Calculated properties

ωB97M-V/SMD//B3LYP-D4 with no outer waters gives the [Pd(C2H7NO)2]2+ cation in aqueous media (square planar, singlet, ligand bound by 2 alcohol OH and 2 amine N, protonated at coordinated alcohol O ×2; ligand, in any protonation state: ethanolamine) a Wiberg bond order between palladium and the ligand's amine nitrogen of 0.47 and a WBI(Pd–OH), ligand alcohol of 0.25.